Computed values

Q: What does HSE06 on r²SCAN+rVV10 geometries give for Hf,C-codoped wurtzite Al0.67Sc0.33N with 8.33% of the cation sites occupied by Hf and 8.33% of the anion sites by C (stress-free, one quasi-random Al28Sc16Hf4C4N44 cell, uniform polarization reversal through the layered hexagonal structure)?
A: The calculated band gap (at the transition state) is 1.67 eV.

Q: What does optB88-vdW//rev-vdW-DF2 give for Al(CH3)2 adsorbed on Al-terminated RuAl(100) precovered with 2.5 (EtCp) per nm² (1.61 nm² cell) (remark: the same calculation in rev-vdW-DF2 missed its lab check on clean surfaces; the layer rearranges into a higher form than its reference, and a lower one may exist; an adsorbed state may be short-lived; the search may have missed a lower arrangement of the layer)?
A: The E_f [reference phases: Al(s), CH4(g), H2(g)] is 1.21 eV.

Q: What does LAK on r²SCAN geometries give for an O atom (neighbours Ga at 1.82 Å (which has 4 O), Zn at 1.97 Å (4 O), In at 2.12 Å (5 O); 4.28 Å from the defect) at an O vacancy holding one H (charge 0; as H on metal; the missing O was bonded to 1 In, 2 Ga and 1 Zn; nearest metals Ga at 1.8 Å, Zn at 2.1 Å, In at 2.3 Å, Ga at 2.4 Å and In at 3.3 Å) in InGaZnO4 with an amorphous structure (remark: a learned potential made the glass; it may ionize in a larger cell; this form is never the stable one in HSE06)?
A: The s-channel spin population in the atom's projector augmented-wave sphere is 0.006 electrons and the l = 1 projected spin population in the atom's PAW augmentation sphere is 0.049 electrons.

Q: What does r²SCAN give for Zn incorporated on the vanadium sublattice in divanadium nitride (space group P-31m, #162) (remark: not checked against measurements)?
A: The dissolution energy of Zn with elemental bulk Zn and V as reference states is 2.66 eV.

Task: estimate the optB88-vdW//rev-vdW-DF2 result for the reaction Rh(EtCp)(CO)2* → Rh(EtCp)(CO)* + CO* on Rh(111) precovered with 1.3 (EtCp) per nm² (1.57 nm² cell) (remark: the same calculation in rev-vdW-DF2 missed its lab check on clean surfaces' barriers; the clean surface's value is doubtful).
Answer: ΔE_TS relative to the clean surface (gas-phase reference for both) -0.13 eV

Q: What does rev-vdW-DF2 give for single Re atom on unsupported 1H-phase TaS2 monolayer with one substitutional O at an upper-face S site (where it lands from above)?
A: The Hirshfeld magnetic moment of Re is 0.00 μ_B and the total magnetic moment is 0.0 μ_B.

Task: estimate the HSE06 ΔSCF result for an O atom (bonded to 1 H at 0.97 Å, 2 Hf at 2.16 to 2.27 Å and 1 Zn at 2.19 Å; bonded to the added H; 1.0 Å into the amorphous HfO2 from the interface) at an O vacancy with added 2 H (charge +4; 0.7 Å into the amorphous HfO2 from the interface) in a stack of a-HfO2-coated a-In3GaZn2O8 (remark: atoms' shifts narrowly missed their lab check; one small model of the interface; includes a wider rearrangement of the stack; the passivant doesn't stay bonded at the defect).
Answer: O 1s chemical shift relative to the same atom in the absence of the defect 2.98 eV

Q: What does BEEF-vdW on rev-vdW-DF2 geometries give for an ordered monolayer of the carboxylic acid C12H22O2 (R-COOH → RCOO* + ½ H2, R = undec-10-enyl) on clean W(110) (4.04 molecules per nm², 2 per cell) (remark: this kind of calculation missed its lab check; such changes were mostly too negative; a carboxylate has bent over, and binds through its carbon too)?
A: The ΔΦ is -1.22 eV.

Q: What does BEEF-vdW + harmonic transition-state theory on rescaled rev-vdW-DF2 geometries and vibrations give for outward diffusion of F at the Si-terminated TaSi2(10-12) surface (the most weakly bound atom of an adsorbed layer of 9.8 F atoms/nm² (10 per cell), with the others left on the surface, from its most stable site up to 2.15 Å deep to that on the surface) (remark: not checked against measurements; the layer reconstructs the surface, and other reconstructions may be lower; metastable, as a structure with a displaced host atom lies over 1 eV lower; the saddle leads to a state with another adatom moved)?
A: The log₁₀[k(200 °C)/s⁻¹] is 11.2, the log₁₀[k(300 °C)/s⁻¹] is 11.5 and the log₁₀[k(400 °C)/s⁻¹] is 11.7.

Task: estimate the r²SCAN molecular dynamics result for the recoil ejection of SiF from the surface of Si(111), with one Cl on each top Si atom, then modified (Cl replaced by F: 0.9 per nm²) (kick along the outward normal to the group SiF as a whole, which has 3 Si-Si bonds to the surface and whose Si lies 2.07 Å below the highest atom, 1.15 nm² cell at 0 K, one trajectory after a recoil of 7.732 eV).
Answer: normal translational energy of SiF at t = 113.59 fs 0.96 eV and normal translational energy of SiF at t = 139.74 fs 0.79 eV

Task: estimate the rev-vdW-DF2 result for an ordered monolayer of the amine C18H39N (R-NH2 → RNH2*, R = octadecyl) on clean Ta(110) (3.72 molecules per nm², 2 per cell) (remark: this kind of calculation missed its lab check; such changes were mostly too negative).
Answer: ΔΦ -2.57 eV

Task: estimate the RPBE result for interstitial C at the Σ5 (210)[001] symmetric tilt grain boundary in fcc Cu (one C atom per 0.14 nm² of boundary, pulled along its normal at 0 K with the lateral lattice held, 30-site bicrystal 3.6 Å across at its narrowest with boundaries 12 Å apart, strain counted from the clean bicrystal's length, tension positive).
Answer: normal traction at 0% strain -1.5 GPa, normal traction at 3% strain 3.6 GPa, normal traction at 6% strain 7.6 GPa, normal traction at 9% strain 10.6 GPa, normal traction at 12% strain 12.8 GPa and normal traction at 12.75% strain 13.3 GPa

Task: estimate the ωB97M-V//r²SCAN+rVV10 result for the reaction O-H* + FeCp2 → O-Fe(C5H5)* + CpH (first ligand exchange) on hydroxylated monoclinic HfO2(-111) surface with terminal and bridging OH densities of 2.3 and 2.3 nm⁻², respectively (1.31 nm² cell) (remark: not checked against measurements).
Answer: E_ads before reaction (negative = bound) -0.89 eV, overall reaction energy, from separated reactants to separated products 0.29 eV and energy of the separated products relative to the separated reactants, at the best site found 0.60 eV

Q: What does transition-state theory with Eckart tunneling on ωB97M-V//ωB97X-D3(BJ) give for the gas-phase silylation Cu(iPr-amd) + SiH2Cl2 → Cu(SiHCl2) + HiPr-amd (HiPr-amd: N,N'-diisopropylacetamidine, iPr-amd: N,N'-diisopropylacetamidinate) (remark: not checked against measurements; overstated, as the saddle lies below the reactants; the pair may be trapped as a complex)?
A: The high-pressure-limit log₁₀(reaction efficiency per collision) at 100 °C is -3.3, the high-pressure-limit log₁₀(reaction efficiency per collision) at 200 °C is -3.9, the high-pressure-limit log₁₀(reaction efficiency per collision) at 300 °C is -4.3 and the high-pressure-limit log₁₀(reaction efficiency per collision) at 400 °C is -4.5.

Q: What does PBEsol on r²SCAN geometries give for Ti diffusion by exchange with a vacancy in iridium oxide (space group P42/mnm, #136) (on Ir's site, paired with a vacancy of Ir) (remark: not checked against measurements)?
A: The impurity–vacancy binding energy (positive if attractive) is 0.30 eV.

Task: estimate the r²SCAN on r²SCAN+rVV10 geometries result for a surface Pt atom (bonded to 9 Pt, and to Cl of the adsorbate; level with the adsorbate-free surface's top heavy atom; one of 4 alike) beside the adsorbed product of the step BCl3 → BCl2* + Cl* on clean Pt(111) (coverage 0.94 per nm²) (remark: the program warned about the relaxation's electronic state; the product may have lower forms).
Answer: Bader charge on Pt in the ground state 0.04 e, Bader charge on Pt in the core-hole state, including the charge of the hole 0.09 e and max–min spread in initial-state Pt 4f7/2 chemical shifts among like atoms 0.12 eV

Q: What does optB88-vdW//rev-vdW-DF2 give for the TaF5* → TaF4* + F* step on Al-terminated Al3Ta(110) at a CH3 precoverage of 7.2 nm⁻² (1.4 nm² cell) (remark: the same calculation in rev-vdW-DF2 missed its lab check on clean surfaces' barriers; an adsorbed state may be short-lived; the layer has a lower arrangement that the search missed; the saddle has no imaginary mode on a rigid slab; the layer rearranges into a lower form than its reference)?
A: The forward barrier E_a,fwd, referenced to the adsorbed reactant is 0.32 eV.

Task: estimate the r²SCAN result for Sb on N's site in wurtzite AlN (space group P63mc) (net spin 0 μB at charge 0 and 1 μB at charge -1) (remark: one charge would lose its carrier to a band; this method missed its lab check).
Answer: (0/-) acceptor level above the valence band 4.91 eV and (0/-) acceptor level below the conduction band -0.01 eV

Task: estimate the DD-r²SCAN result for S incorporated on the O sublattice paired with S incorporated on the O sublattice in low quartz (silica) (in its lowest form at each charge) (remark: not checked against measurements).
Answer: lowest principal value of the force dipole tensor at defect charge q = 0 (positive when it dilates the crystal) 5.0 eV, intermediate principal elastic dipole component, charge 0 (sign convention: positive = expansive) 8.0 eV and P_1 in the 0 charge state (elastic dipole principal values ordered P_1 ≥ P_2 ≥ P_3, positive for dilatation of the crystal) 14.1 eV

Q: What does LAK on r²SCAN geometries give for an O vacancy holding one H (charge 0; as H on metal; the missing O was bonded to 3 Ga; nearest metals Ga at 1.9 Å, Ga at 2.1 Å, Ga at 2.1 Å, Ga at 3.1 Å and Ga at 3.6 Å) in amorphous Ga2O3 (remark: not checked against measurements; a learned potential made the glass; this form is never the stable one in HSE06)?
A: The rms width of the whole ESR spectrum from In, Ga and H hyperfine coupling is 178.1 mT, the overall ESR hyperfine broadening from In, Ga and H nuclei (standard deviation σ, single dominant nucleus excluded) is 13.7 mT and the spin participation ratio (as a fraction of a cell of about 180 atoms) is 0.024.

Q: What does LAK ΔSCF on r²SCAN geometries give for the O atom (of those within 4 Å) whose 1s level changes most at an O vacancy holding one H (charge -1; with two electrons trapped on metals) in amorphous In-Zn oxide (In:Zn = 1:2) (remark: not checked against measurements; a learned potential made the glass; most sites may ionize in a larger cell; some sites include a lasting rearrangement of the glass; most sites are probably less stable than at charge +1)?
A: The site-to-site variation (1σ) in the O 1s core-level shift across 24 sites is 0.45 eV.

Q: What does HSE give for S on Ge's site next to Si on Ge's site in diamond-cubic Ge (space group Fd-3m) (at the measured lattice, charge +1, spin 1/2, about Cs symmetry, nucleus: Ge with 4 Ge at 2.44 to 2.45 Å, 3.92 Å from the atom with the most spin) (remark: the isotropic part lacks core polarization)?
A: The isotropic component of the germanium-73 hyperfine tensor is -18.6 MHz and the uniaxial part (A∥ − A_iso)/2 of the Ge-73 hyperfine tensor is -1.62 MHz.

Q: What does RPBE//rev-vdW-DF2 give for CH3N(C)CH2CH(CH3)O* → CH3N(C)CH2C(CH3)O* + H* on Ni(111)?
A: The forward barrier E_a,fwd, referenced to the adsorbed reactant is 1.19 eV.

Q: What does HSE give for Ni incorporated on the Mg sublattice in magnesium oxide (net spin 1 μB at charge +1 and 2 μB at charge 0) (remark: such values missed their lab check)?
A: The relaxation energy in charge state +1, from the equilibrium geometry of charge state 0 is 1.28 eV, the S (q = +1, from the q = 0 geometry) is 19, the effective phonon frequency ħΩ for charge state +1 in the +1/0 configuration coordinate diagram is 61 meV, the relaxation energy in charge state 0, from the equilibrium geometry of charge state +1 is 1.56 eV, the S (q = 0, from the q = +1 geometry) is 23 and the effective phonon frequency ħΩ for charge state 0 in the +1/0 configuration coordinate diagram is 62 meV.